Formula & Symmetry & Case & Method & Remark & Result \\
\hline
cubic perovskite CsMnCl$_{3}$ & - & neutral O interstitial (O$_{i}$), 30-atom host supercell & r²SCAN+rVV10 & - & total magnetization of the cell 0.000 μB; maximum local spin moment 4.520 μB \\
hexagonal LiO & P6$_{3}$/mmc & Pb substitutional on Li (Pb$_{Li}$) (site 1 of 2), 1-in-36 replacement & HSE06 hybrid DFT & doubtful: it includes the strain energy of another functional's geometry & energy of substitution 6.8 eV \\
(100)-oriented Ge1 Sb1 V1 surface & P4/nmm & thickness t = 9.0 Å & r2SCAN meta-GGA & - & net spin moment 0.3 μB/atom \\
HfZr2Ti2N5 & Immm & - & DFT (PBEsol) & - & formation enthalpy -1.9 eV atom⁻¹ \\
(11$\bar{2}$0)-oriented O6 Sn1 Sr1 Te1 surface & P312 & thickness t = 10.7 Å & rVV10 & doubtful: it includes the strain energy of another functional's geometry & γ$_{surf}$ 1.3 J/m^2 \\
(100)-oriented Ba2 F1 O3 Y1 surface & P4/nmm & thickness t = 6.5 Å & r²SCAN+D3(BJ) & - & IP 3.6 eV \\
(010)-oriented Co1 Fe3 Mn1 surface & Cmmm & thickness t = 9.9 Å & HSE06 hybrid DFT & - & net spin moment 2.8 μB/atom \\
Zr3Ti3NbN7 & Cm & C substituting for N (site 1 of 7), 1 in 21 & r²SCAN+rVV10 & - & energy of substitution 1.6 eV \\
(11$\bar{2}$0)-oriented Br3 K1 surface & R$\bar{3}$m & thickness t = 10.6 Å & PBEsol+D3(BJ) & - & γ$_{surf}$ 0.2 J/m^2 \\
Cr1 Pt6 Y1 & P4/mmm & - & PBEsol+DMFT & - & maximum dynamically screened moment of a d shell in the paramagnetic state 3.766 μB; largest unscreened (instantaneous) d-shell local moment 3.958 μB \\
Au1 Si1 Y1 & P31m & - & r2SCAN meta-GGA & - & mean density of states in a window of roughly ±0.4 eV centred on E$_{F}$ 0.182 states/eV per atom \\
Al4 B4 N7 P1 & Pm & - & HSE06 hybrid DFT & - & mean density of states in a window of roughly ±0.4 eV centred on E$_{F}$ 0.075 states/eV per atom \\